When grain-boundary diffusion of Mo along the (11-22)[1-100] symmetric tilt boundary of hcp Ru is calculated with DFT (r2SCAN) (remark: this method missed its lab check), the energy barrier for migration along [1-100] of the pair formed by Mo on a Ru site and a Ru vacancy is 2.05 eV and the energy barrier for migration along [11-2-3] of the pair formed by Mo on a Ru site and a Ru vacancy is 1.38 eV.